Calculated properties

MgZnTeSe [R3m, No. 160] / r²SCAN+rVV10 / formation enthalpy: -1.0 eV/atom
orthorhombic FeSi2 / Boltzmann equation in r²SCAN / r2SCAN BTE coherent share of κ_lat at 300 K: 2.73 % / κ_L,max/κ_L,min at 300 K (r2SCAN, BTE): 1.02 / smallest eigenvalue of the κ_L tensor at 300 K (r2SCAN-BTE): 26.59 W m⁻¹ K⁻¹ / average phonon broadening relative to mode frequency at 300 K from the BTE with the r2SCAN functional: 0.32 % / r2SCAN direction-averaged lattice thermal conductivity κ_L at 300 K: 26.9 W m⁻¹ K⁻¹ [experiment: thermal conductivity 12 W/(m K) (thermoelectric material)]
Ni2Se [Cmcm, No. 63], (010) face / DFT (r2SCAN) / specific surface energy: 0.1 J m-2
Mn4Fe3Al [Fmmm, No. 69], double counting: fixed, bands: r2scan, kelvin: 600 / r²SCAN+DMFT at 600 K with a fixed double counting, paramagnetic, with an assumed rate for phonons / dc resistivity ρ at T = 600 K (DMFT): 88 μΩ cm / paramagnetic DMFT Seebeck coefficient at 600 K: -1 μV K⁻¹
LuSc(BO3)2 [R-3, No. 148] / DD-r²SCANH with spin-orbit coupling / calculated bandgap: 8.2 eV
Y3VO6 [Ibca, No. 73], (111) face / DFT (r2SCAN) / specific surface energy: 1.0 J m-2
YAl [Cmcm, No. 63], spin polarization neglected / DFT (r2SCAN) / formation enthalpy: -0.5 eV/atom
YSb3S6 [P2_1/m, No. 11], (10-1) face / r²SCAN+rVV10 / valence band maximum below the vacuum level: 5.7 eV